P-4m2 InAlP2 with 3.4×10²⁰ Mg atoms/cm³ occupying 3.12% of the Al positions, long-range-ordered alloy, regularly spaced neutral dopants, constrained to the pristine r2SCAN cell, no SO coupling / TASK on r²SCAN geometries (remark: the same calculation in HSE06 missed its lab check; the band edge that is followed isn't the host's outermost in this method) / calculated host band gap change from the same number of free holes alone (jellium countercharge, no dopant atoms) 0.016 eV
P-doped CdTe (F-43m, 2.3×10²⁰ cm⁻³, 1.56% of Te sites substituted), ordered neutral dopants, r2SCAN+rVV10 lattice parameters of the pristine host, spin-orbit coupling neglected / LAK on r²SCAN geometries (remark: the same calculation in HSE06 missed its lab check) / calculated host band gap change from the same number of free holes alone (jellium countercharge, no dopant atoms) 0.003 eV / optical gap widening in a charged cell of the undoped host with as many holes and a uniform negative background 0.167 eV / hole optical mass in the jellium-doped pure host at equal carrier density 0.605 m₀ / unscreened ħω_p (undoped host, same hole concentration in jellium) 0.717 eV
γ-polytype InSe (R3m) where Zn occupies 6.25% of the In sites, dopant density 1.1 × 10²¹ cm⁻³, bulk, neutral dopants in a periodic supercell, site with 3 Se and 1 In neighbors below the layer midplane (along z), pristine r2SCAN+rVV10 lattice constants, 3m site symmetry, SOC neglected / r²SCAN on r²SCAN+rVV10 geometries (remark: the same calculation in HSE06 missed its lab check; another form is close in energy, and other methods may prefer it) / calculated host band gap change from the same number of free holes alone (jellium countercharge, no dopant atoms) 0.034 eV / optical gap widening in a charged cell of the undoped host with as many holes and a uniform negative background 0.919 eV / hole optical mass in the jellium-doped pure host at equal carrier density 0.675 m₀ / unscreened ħω_p (undoped host, same hole concentration in jellium) 1.47 eV
Cl-doped α-Ga2O3 (R-3c) with 2.08% of the O sites substituted (1.3×10²¹ cm⁻³), periodic dopants in charge state q = 0, undoped lattice parameters from r2SCAN, w/o SOC / LAK on r²SCAN geometries (remark: the same calculation in HSE06 missed its lab check) / calculated electron-induced band gap change in the pristine host (jellium model, equal carrier density) -0.014 eV / Drude effective mass of the pure host with as many conduction electrons on a homogeneous positive background 0.438 m₀ / unscreened plasma energy ħω_p of the undoped host at the same electron density in jellium 2.02 eV
crystalline InGaZnO4 (R3m) containing 4.9×10²⁰ cm⁻³ of substitutional W on 4% of the Ga positions, Ga and Zn separated into different layers, periodic neutral dopants, undoped r2SCAN lattice parameters, site sym. 3m, w/o SOC / LAK on r²SCAN geometries (remark: the same calculation in HSE06 missed its lab check; another form is close in energy, and other methods may prefer it) / calculated electron-induced band gap change in the pristine host (jellium model, equal carrier density) 0.006 eV / optical gap widening in a charged cell of the undoped host with as many extra electrons and a uniform positive background 0.773 eV / Drude effective mass of the pure host with as many conduction electrons on a homogeneous positive background 0.359 m₀ / unscreened plasma energy ħω_p of the undoped host at the same electron density in jellium 1.37 eV
heavily zinc-doped BAs (F-43m, 2.3×10²¹ dopant atoms/cm³ on 6.25% of the boron sites), periodic dopants in charge state q = 0, undoped lattice parameters from r2SCAN, w/o SOC / LAK on r²SCAN geometries (remark: the same calculation in HSE06 missed its lab check) / calculated host band gap change from the same number of free holes alone (jellium countercharge, no dopant atoms) 0.036 eV / hole optical mass in the jellium-doped pure host at equal carrier density 0.389 m₀ / unscreened ħω_p (undoped host, same hole concentration in jellium) 2.84 eV
2H-WS2 (P63/mmc) with N on 1% of the S sites (3.7×10²⁰ cm⁻³), bulk layered crystal, periodic array of neutral dopants, at the undoped r2SCAN+rVV10 lattice, no spin-orbit coupling / LAK on r²SCAN+rVV10 geometries (remark: the same calculation in HSE06 missed its lab check) / calculated host band gap change from the same number of free holes alone (jellium countercharge, no dopant atoms) 0.002 eV / hole optical mass in the jellium-doped pure host at equal carrier density 0.692 m₀ / unscreened ħω_p (undoped host, same hole concentration in jellium) 0.856 eV
ZnO (space group P6_3mc) doped with 8.8×10²⁰ cm⁻³ of Ce replacing 2.08% of the Zn atoms, supercell with periodic neutral dopants, lattice constants from r2SCAN for the undoped host, m site, no spin-orbit / TASK on r²SCAN geometries (remark: the same calculation in HSE06 missed its lab check; another form is close in energy, and other methods may prefer it; the relaxation didn't fully converge) / calculated electron-induced band gap change in the pristine host (jellium model, equal carrier density) -0.045 eV / optical gap widening in a charged cell of the undoped host with as many extra electrons and a uniform positive background 1.059 eV / Drude effective mass of the pure host with as many conduction electrons on a homogeneous positive background 0.431 m₀ / unscreened plasma energy ħω_p of the undoped host at the same electron density in jellium 1.68 eV
P-4m2 GaAlAs2 with 3.4×10²⁰ Cd atoms/cm³ occupying 3.12% of the Al positions, long-range-ordered alloy, regularly spaced neutral dopants, constrained to the pristine r2SCAN cell, no SO coupling / TASK on r²SCAN geometries (remark: the same calculation in HSE06 missed its lab check) / calculated host band gap change from the same number of free holes alone (jellium countercharge, no dopant atoms) 0.007 eV / hole optical mass in the jellium-doped pure host at equal carrier density 0.465 m₀ / unscreened ħω_p (undoped host, same hole concentration in jellium) 1.01 eV
γ-InSe (R3m) with Cd on 6.25% of the In sites (1.1×10²¹ cm⁻³), bulk layered crystal, periodic array of neutral dopants, site beside 3 Se and 1 In (in its layer's lower half, along z), at the undoped r2SCAN+rVV10 lattice, site symmetry 3m, no spin-orbit coupling / TASK on r²SCAN+rVV10 geometries (remark: the same calculation in HSE06 missed its lab check; another form is close in energy, and other methods may prefer it) / calculated host band gap change from the same number of free holes alone (jellium countercharge, no dopant atoms) 0.036 eV / optical gap widening in a charged cell of the undoped host with as many holes and a uniform negative background 0.928 eV / hole optical mass in the jellium-doped pure host at equal carrier density 0.699 m₀ / unscreened ħω_p (undoped host, same hole concentration in jellium) 1.45 eV
P-4m2 Si3Ge with 1.9×10²⁰ Ga atoms/cm³ occupying 0.521% of the Si positions, chemically ordered alloy, supercell of neutral dopants, mm2 dopant site with 2 Si and 2 Ge nearest neighbors, lattice constants from undoped r2SCAN, SOC not included / r2SCAN meta-GGA (remark: the same calculation in HSE06 missed its lab check; another form is close in energy, and other methods may prefer it) / calculated host band gap change from the same number of free holes alone (jellium countercharge, no dopant atoms) 0.004 eV / hole optical mass in the jellium-doped pure host at equal carrier density 0.315 m₀ / unscreened ħω_p (undoped host, same hole concentration in jellium) 0.908 eV
heavily nitrogen-doped ZnTe (F-43m, 1.1×10²¹ dopant atoms/cm³ on 6.25% of the tellurium sites), ordered neutral dopants, r2SCAN+rVV10 lattice parameters of the pristine host, spin-orbit coupling neglected / LAK on r²SCAN geometries (remark: the same calculation in HSE06 missed its lab check) / calculated host band gap change from the same number of free holes alone (jellium countercharge, no dopant atoms) 0.005 eV / optical gap widening in a charged cell of the undoped host with as many holes and a uniform negative background 0.458 eV / hole optical mass in the jellium-doped pure host at equal carrier density 0.552 m₀ / unscreened ħω_p (undoped host, same hole concentration in jellium) 1.67 eV
InAlP2 (P-4m2) with S replacing 6.25% of the P atoms, i.e. 1.4×10²¹ S atoms per cm³, long-range-ordered alloy, regularly spaced neutral dopants, constrained to the pristine r2SCAN cell, no SO coupling / r2SCAN meta-GGA (remark: the same calculation in HSE06 missed its lab check) / calculated electron-induced band gap change in the pristine host (jellium model, equal carrier density) -0.021 eV
crystalline InGaZnO4 (R3m) containing 4.9×10²⁰ cm⁻³ of substitutional Sb on 4% of the Zn positions, Ga and Zn on separate crystal planes, periodically arranged neutral dopants, cell fixed to the undoped r2SCAN one, site point group m, spin-orbit interaction omitted / LAK on r²SCAN geometries (remark: the same calculation in HSE06 missed its lab check) / calculated electron-induced band gap change in the pristine host (jellium model, equal carrier density) 0.006 eV / optical gap widening in a charged cell of the undoped host with as many extra electrons and a uniform positive background 0.773 eV / Drude effective mass of the pure host with as many conduction electrons on a homogeneous positive background 0.359 m₀ / unscreened plasma energy ħω_p of the undoped host at the same electron density in jellium 1.37 eV
Te-doped AlP (F-43m, 3.8×10²⁰ cm⁻³, 1.56% of P sites substituted), periodic dopants in charge state q = 0, undoped lattice parameters from r2SCAN, w/o SOC / TASK on r²SCAN geometries (remark: the same calculation in HSE06 missed its lab check) / calculated electron-induced band gap change in the pristine host (jellium model, equal carrier density) -0.026 eV / Drude effective mass of the pure host with as many conduction electrons on a homogeneous positive background 0.371 m₀ / unscreened plasma energy ħω_p of the undoped host at the same electron density in jellium 1.19 eV
Zn-doped GaSb (F-43m, 2.7×10²⁰ cm⁻³, 1.56% of Ga sites substituted), ordered neutral dopants, r2SCAN+rVV10 lattice parameters of the pristine host, spin-orbit coupling neglected / LAK on r²SCAN geometries (remark: the same calculation in HSE06 missed its lab check) / calculated host band gap change from the same number of free holes alone (jellium countercharge, no dopant atoms) -0.003 eV / optical gap widening in a charged cell of the undoped host with as many holes and a uniform negative background 0.317 eV / hole optical mass in the jellium-doped pure host at equal carrier density 0.311 m₀ / unscreened ħω_p (undoped host, same hole concentration in jellium) 1.10 eV
ZnO (space group P6_3mc) doped with 5.9×10²⁰ cm⁻³ of As replacing 1.39% of the Zn atoms, supercell with periodic neutral dopants, lattice constants from r2SCAN for the undoped host, m site, no spin-orbit / r2SCAN meta-GGA (remark: the same calculation in HSE06 missed its lab check; another form is close in energy, and other methods may prefer it) / calculated electron-induced band gap change in the pristine host (jellium model, equal carrier density) -0.012 eV / optical gap widening in a charged cell of the undoped host with as many extra electrons and a uniform positive background 0.947 eV / Drude effective mass of the pure host with as many conduction electrons on a homogeneous positive background 0.395 m₀ / unscreened plasma energy ħω_p of the undoped host at the same electron density in jellium 1.43 eV
Br-doped ZnTe (F-43m, 5.6×10²⁰ cm⁻³, 3.12% of Te sites substituted), ordered neutral dopants, r2SCAN+rVV10 lattice parameters of the pristine host, spin-orbit coupling neglected / HSE06 on r²SCAN geometries (remark: this method missed its lab check) / calculated electron-induced band gap change in the pristine host (jellium model, equal carrier density) -0.017 eV
GaAlAs2 (P-4m2) with Mg on 6.25% of the Ga sites (6.8×10²⁰ cm⁻³), ordered alloy, periodic array of neutral dopants, at the undoped r2SCAN lattice, no spin-orbit coupling / TASK on r²SCAN geometries (remark: the same calculation in HSE06 missed its lab check) / calculated host band gap change from the same number of free holes alone (jellium countercharge, no dopant atoms) 0.015 eV / hole optical mass in the jellium-doped pure host at equal carrier density 0.481 m₀ / unscreened ħω_p (undoped host, same hole concentration in jellium) 1.40 eV
Zn2SnO4 (P4122) with Ce on 12.5% of the Zn sites (3.1×10²¹ cm⁻³), periodic array of neutral dopants, site beside 4 O, at the undoped r2SCAN lattice, no spin-orbit coupling / HSE06 on r²SCAN geometries (remark: this method missed its lab check) / calculated electron-induced band gap change in the pristine host (jellium model, equal carrier density) -0.291 eV / optical gap widening in a charged cell of the undoped host with as many extra electrons and a uniform positive background 1.766 eV / Drude effective mass of the pure host with as many conduction electrons on a homogeneous positive background 0.539 m₀ / unscreened plasma energy ħω_p of the undoped host at the same electron density in jellium 2.81 eV
InAlP2 (P-4m2) with C replacing 6.25% of the P atoms, i.e. 1.4×10²¹ C atoms per cm³, long-range-ordered alloy, regularly spaced neutral dopants, constrained to the pristine r2SCAN cell, no SO coupling / r2SCAN meta-GGA (remark: the same calculation in HSE06 missed its lab check) / calculated host band gap change from the same number of free holes alone (jellium countercharge, no dopant atoms) 0.054 eV / hole optical mass in the jellium-doped pure host at equal carrier density 0.702 m₀ / unscreened ħω_p (undoped host, same hole concentration in jellium) 1.63 eV